## ordered KCl0.75Br0.25 (R-3m, No. 166)
WC results
electron band mass: 0.42 m_e

## ordered Sn0.2Si0.8C (R3m, No. 160), -1.5% biaxial strain in the (0001) plane
GGA-PBEsol results
electron band mass: 0.37 m_e

## BaSrTi2O6 (I4mm, No. 107)
optB86b-vdW results
electron band mass: 0.63 m_e

## CaIn2Se4 (I-4)
GGA-PBEsol results
electron band mass: 0.19 m_e

## Y2TaAsO8 (Cm, No. 8)
r²SCAN results
electron band mass: 1.43 m_e

## beta-Mg2P2O7 (C2/m, No. 12), +1.6% biaxial strain in the (001) plane
PBE+D3(BJ) results
electron band mass: 0.45 m_e

## ferroelectric LiNbO3 (R3c, No. 161)
LDA results
remark: doubtful
electron band mass: 1.27 m_e

## elpasolite Cs2LiYCl6
GGA-PBEsol results
electron band mass: 1.22 m_e